Calculated properties

formula, space group, case, method, ionization potential (IP) [eV]
YAg3P2S8, C2/c, "(110) face, AgS termination above Ag and S, from the bulk band edges", DFT-r2SCAN, 5.40
ZrP2S7, Fddd, "(101) face, S termination above S, from the bulk band edges", DFT-HSE06, 6.81